{"compound": "Ruddlesden-Popper MnO4Sr2", "system": "neutral Sr vacancy, 28-atom supercell", "method": "WC", "remark": "doubtful: the moment doesn't fit the electron count, so bands are partly filled on this k-mesh", "total spin magnetic moment of the cell [μ_B]": 0.514, "largest local spin magnetic moment μ_spin [μ_B]": 2.396}
{"compound": "ordered In0.375Ga0.625N", "space_group": "P3m1", "system": "Zn substituting for In (site 2 of 3), 11.1% Zn-doped", "method": "DFT-LDA", "remark": "doubtful: a missing or small moment may come from starting with too little spin, or none", "total spin magnetic moment of the cell [μ_B]": 0.000, "largest local spin magnetic moment μ_spin [μ_B]": 0.000}
{"compound": "GaAl3N4", "space_group": "P-43m", "system": "neutral Al vacancy, 32-atom cell", "method": "DFT (PBE)", "total spin magnetic moment of the cell [μ_B]": 3, "largest local spin magnetic moment μ_spin [μ_B]": 0.224}
{"compound": "C2SiTi", "space_group": "Cm", "system": "P substituting for C (site 8 of 8), 1-in-24 replacement", "method": "DFT (PBE)", "total spin magnetic moment of the cell [μ_B]": 1, "largest local spin magnetic moment μ_spin [μ_B]": 0.092}
{"compound": "HfS6SnZr", "space_group": "P3m1", "system": "Bi substituting for Zr, 1-in-4 replacement", "method": "DFT (PBE)", "remark": "doubtful", "total spin magnetic moment of the cell [μ_B]": 0.247, "largest local spin magnetic moment μ_spin [μ_B]": 0.031}
{"compound": "wurtzite AlN", "space_group": "P63mc", "system": "neutral Al vacancy, 36-atom cell", "method": "revTPSS", "total spin magnetic moment of the cell [μ_B]": 3, "largest local spin magnetic moment μ_spin [μ_B]": 0.434}
{"compound": "I2Li4PbSe2", "space_group": "P4/mmm", "system": "S substituting for I (8-fold site), 25% S-doped", "method": "LAK", "total spin magnetic moment of the cell [μ_B]": 1, "largest local spin magnetic moment μ_spin [μ_B]": 0.149}
{"compound": "cubic trisodium bismuthide", "system": "neutral Na vacancy (next to 4 Bi and 4 Na), 32-atom supercell", "method": "DFT-LDA", "remark": "doubtful", "total spin magnetic moment of the cell [μ_B]": 0.000, "largest local spin magnetic moment μ_spin [μ_B]": 0.000}
{"compound": "Lu2NbO8Ta", "space_group": "P2", "system": "P substituting for O (site 2 of 4), 1-in-16 replacement", "method": "r2SCAN+D3(BJ)-ATM", "total spin magnetic moment of the cell [μ_B]": 1, "largest local spin magnetic moment μ_spin [μ_B]": 0.404}
{"compound": "Al3As2Sb", "space_group": "I-4m2", "system": "neutral As vacancy, 30-atom supercell", "method": "DFT-LDA", "remark": "doubtful: the moment doesn't fit the electron count, so bands are partly filled on this k-mesh", "total spin magnetic moment of the cell [μ_B]": 0.886, "largest local spin magnetic moment μ_spin [μ_B]": 0.144}
{"compound": "As2Ga2InP", "space_group": "P3m1", "system": "Se substituting for As (next to 1 Ga and 3 In), 25% Se-doped", "method": "WC", "remark": "doubtful", "total spin magnetic moment of the cell [μ_B]": 0.000, "largest local spin magnetic moment μ_spin [μ_B]": 0.000}
{"compound": "GeSi2", "space_group": "P3m1", "system": "As substituting for Si (next to 3 Ge and 1 Si), 1-in-16 replacement", "method": "DFT (PBE)", "remark": "doubtful", "total spin magnetic moment of the cell [μ_B]": 0.000, "largest local spin magnetic moment μ_spin [μ_B]": 0.000}